PBEsol gives LaHg in #166 a density of states within about 0.4 eV of the Fermi level of 1.118 states/eV per atom, a shear modulus (Hill average) of 16.25 GPa, a Young's modulus (Hill average) of 44.63 GPa, an elastic constant C11 of 87.87 GPa, an elastic constant C12 of 47.26 GPa and an elastic constant C13 of 40.09 GPa. r²SCAN+SOC gives CaCd2 in P6/mmm a density of states within about 0.4 eV of the Fermi level of 0.532 states/eV per atom. r2SCAN gives L12 Pd3Au (remark: doubtful) a density of states within about 0.4 eV of the Fermi level of 1.265 states/eV per atom. LAK predicts that Mg4AgAu3Sb4 in #215 has a density of states within about 0.4 eV of the Fermi level of 0.104 states/eV per atom. PBEsol gives RhPt in P4/mmm a density of states within about 0.4 eV of the Fermi level of 1.559 states/eV per atom, a shear modulus (Hill average) of 125.8 GPa, a Young's modulus (Hill average) of 330.2 GPa, a highest zone-centre vibration of the computed cell of 225.0 cm⁻¹, an energy of mixing from Pt and Rh in the Fm-3m structure of -14.96 meV/atom and a Poisson's ratio (Hill average) of 0.313. LDA gives LuCo3B2 in P6/mmm a density of states within about 0.4 eV of the Fermi level of 0.617 states/eV per atom. PBEsol predicts that Mg3ScB8 in P6/mmm has a density of states within about 0.4 eV of the Fermi level of 0.176 states/eV per atom, a shear modulus (Hill average) of 144.7 GPa, a Young's modulus (Hill average) of 336.1 GPa, an elastic constant C11 of 471.9 GPa, an elastic constant C13 of 41.15 GPa and an elastic constant C33 of 314.9 GPa. PBEsol predicts that ordered YSe0.25S0.75 in #221 has a density of states within about 0.4 eV of the Fermi level of 0.427 states/eV per atom, a shear modulus (Hill average) of 43.73 GPa, a Young's modulus (Hill average) of 114.5 GPa, a highest zone-centre vibration of the computed cell of 280.9 cm⁻¹, an energy of mixing from YS and YSe in the Fm-3m structure of 19.48 meV/atom and a Poisson's ratio (Hill average) of 0.309. PBEsol predicts that BaPd2As2 in Fmmm has a density of states within about 0.4 eV of the Fermi level of 0.481 states/eV per atom and a highest zone-centre vibration of the computed cell of 182.4 cm⁻¹. PBE predicts that Al3Cu in #221 has a density of states within about 0.4 eV of the Fermi level of 0.350 states/eV per atom. AM05 gives Sc4Cu3Au in #229 a density of states within about 0.4 eV of the Fermi level of 0.810 states/eV per atom. PBEsol predicts that CoOs3Al4 in Im-3m has a density of states within about 0.4 eV of the Fermi level of 0.681 states/eV per atom, a shear modulus (Hill average) of 117.1 GPa, a Young's modulus (Hill average) of 301.7 GPa, a highest zone-centre vibration of the computed cell of 389.1 cm⁻¹, an energy of mixing from OsAl and CoAl in the Pm-3m structure of 23.79 meV/atom and a Poisson's ratio (Hill average) of 0.288.